crystal	space group	system	theory	result
Hg2Be2SeTe3	P3m1, #156	+2.4% biaxial strain in the (10-10) plane	PBEsol	energy relative to the unstrained cell 8.817 meV/atom; mean in-plane stress, positive in tension 2.204 GPa
AgInTe2	P3m1	-0.8% biaxial strain in the (0001) plane	MACE-MPA-0 (machine-learned potential)	energy relative to the unstrained cell 0.856 meV/atom; mean in-plane stress, positive in tension -0.494 GPa
cubic K3AlF6	-	-1% biaxial strain in the (001) plane	r2SCAN	energy relative to the unstrained cell 1.756 meV/atom; mean in-plane stress, positive in tension -1.311 GPa
CoNb6	I4/mmm, #139	+0.75% uniaxial strain along [001]	GFN1-xTB (tight binding)	energy relative to the unstrained cell 0.467 meV/atom; uniaxial stress, positive in tension 0.626 GPa
Y3Cu4Ge4	Immm, #71	-1.5% uniaxial strain along [001]	PBEsol	energy relative to the unstrained cell 2.500 meV/atom; uniaxial stress, positive in tension -3.199 GPa
SnSi4Ge4C	Cm, #8	+1.5% biaxial strain in the (100) plane	GFN1-xTB (tight binding)	energy relative to the unstrained cell 4.263 meV/atom; mean in-plane stress, positive in tension 2.187 GPa
HfFeAl5	P4/mmm, #123	-3.6% biaxial strain in the (110) plane, other dimensions held	MACE-MPA-0 (machine-learned potential)	energy relative to the unstrained cell 50.71 meV/atom; mean in-plane stress, positive in tension -15.56 GPa
β-MgMoO4	-	+4.5% uniaxial strain along [100], other dimensions held	r2SCAN	energy relative to the unstrained cell 11.83 meV/atom; uniaxial stress, positive in tension 6.456 GPa
Mg2NiAl	P63/mmc, #194	+1.5% uniaxial strain along [1-100]	PET-OMat-S (machine-learned potential)	energy relative to the unstrained cell 1.148 meV/atom; uniaxial stress, positive in tension 1.429 GPa
ScInPbCl6	P312, #149	+1.5% uniaxial strain along [0001], other dimensions held	PBEsol	energy relative to the unstrained cell 0.201 meV/atom; uniaxial stress, positive in tension 0.205 GPa
Zn2Hg2SSe3	P3m1	+1.6% biaxial strain in the (0001) plane	Stillinger-Weber (force field)	energy relative to the unstrained cell 4.503 meV/atom; mean in-plane stress, positive in tension 1.831 GPa
TlAlPo2	I4/mcm, #140	+4.5% biaxial strain in the (001) plane	rSCAN	energy relative to the unstrained cell 16.06 meV/atom; mean in-plane stress, positive in tension 1.555 GPa
GeSiO4	Fdd2, #43	+3% uniaxial strain along [001], other dimensions held	SevenNet-l3i5+D3(BJ) (machine-learned potential)	energy relative to the unstrained cell 5.657 meV/atom; uniaxial stress, positive in tension 4.002 GPa
Au5Zn3	P4/mmm, #123	+1% biaxial strain in the (001) plane	PET-MAD-S 1.6 (machine-learned potential)	energy relative to the unstrained cell 0.526 meV/atom; mean in-plane stress, positive in tension 0.546 GPa
Hf2Ge	I4/mcm, #140	+1.6% biaxial strain in the (110) plane, other dimensions held	SevenNet-l3i5 (machine-learned potential)	energy relative to the unstrained cell 9.537 meV/atom; mean in-plane stress, positive in tension 4.713 GPa
Ba2Sr2Se3Te	Pmmm	-2% biaxial strain in the (001) plane	SevenNet-0 (machine-learned potential)	energy relative to the unstrained cell 6.411 meV/atom; mean in-plane stress, positive in tension -1.449 GPa
Ba2Si3O8	P21, #4	+1.5% biaxial strain in the (001) plane	r2SCAN+D3(BJ)-ATM	energy relative to the unstrained cell 2.307 meV/atom; mean in-plane stress, positive in tension 1.522 GPa
NaLaTi2O6	P4/mmm, #123	+1% biaxial strain in the (100) plane	r2SCAN	energy relative to the unstrained cell 2.626 meV/atom; mean in-plane stress, positive in tension 3.846 GPa
Sn3Ge3Se5Te	P4mm	+1.6% biaxial strain in the (001) plane, other dimensions held	SOGGA11	energy relative to the unstrained cell 6.820 meV/atom; mean in-plane stress, positive in tension 3.018 GPa
Ga3Al2P2Sb3	I-4m2, #119	+3% shear strain between [110] and [001]	SevenNet-0 (machine-learned potential)	energy relative to the unstrained cell 1.528 meV/atom; shear stress 0.638 GPa
Ba2In2O5	Ima2, #46	-0.5% biaxial strain in the (001) plane	PBEsol	energy relative to the unstrained cell 0.535 meV/atom; mean in-plane stress, positive in tension -0.915 GPa
K2Li4SbAs	Pmm2	+0.75% biaxial strain in the (001) plane	MACE-MPA-0 (machine-learned potential)	energy relative to the unstrained cell 0.472 meV/atom; mean in-plane stress, positive in tension 0.387 GPa
SrZrSb	I4/mmm, #139	+3.6% biaxial strain in the (001) plane	MACE-MPA-0 (machine-learned potential)	energy relative to the unstrained cell 20.56 meV/atom; mean in-plane stress, positive in tension 2.969 GPa
YSc2In2N5	R3m, #160	+2.25% uniaxial strain along [0001], other dimensions held	PET-OMAD-S (machine-learned potential)	energy relative to the unstrained cell 6.265 meV/atom; uniaxial stress, positive in tension 7.181 GPa
Cu	-	-1.5% uniaxial strain along [001]	EAM (force field)	energy relative to the unstrained cell 0.538 meV/atom; uniaxial stress, positive in tension -0.947 GPa
Hg2Zn3Te5	I-4m2, #119	-3% biaxial strain in the (001) plane	Stillinger-Weber (force field)	energy relative to the unstrained cell 10.30 meV/atom; mean in-plane stress, positive in tension -1.725 GPa
Ni3In2Bi	P6/mmm, #191	+2.25% biaxial strain in the (0001) plane, other dimensions held	MACE-MPA-0 (machine-learned potential)	energy relative to the unstrained cell 11.16 meV/atom; mean in-plane stress, positive in tension 4.110 GPa
Ba2HfO4	I4/mmm, #139	+0.5% biaxial strain in the (110) plane	PBEsol	energy relative to the unstrained cell 0.450 meV/atom; mean in-plane stress, positive in tension 1.103 GPa
NbMoIr6	P-6m2, #187	+2.4% uniaxial strain along [1-100]	PET-MAD-S 1.6 (machine-learned potential)	energy relative to the unstrained cell 11.02 meV/atom; uniaxial stress, positive in tension 10.07 GPa
SnO2	Fd-3m, #227	-2.4% uniaxial strain along [110]	SevenNet-0 (machine-learned potential)	energy relative to the unstrained cell 3.372 meV/atom; uniaxial stress, positive in tension -2.936 GPa
CsIn3	I-4m2	-0.5% uniaxial strain along [001]	PET-OMAD-S (machine-learned potential)	energy relative to the unstrained cell 0.117 meV/atom; uniaxial stress, positive in tension -0.213 GPa
Fe3Ni5	R-3m	+0.8% biaxial strain in the (0001) plane	PET-OMat-S (machine-learned potential)	energy relative to the unstrained cell 1.652 meV/atom; mean in-plane stress, positive in tension 2.907 GPa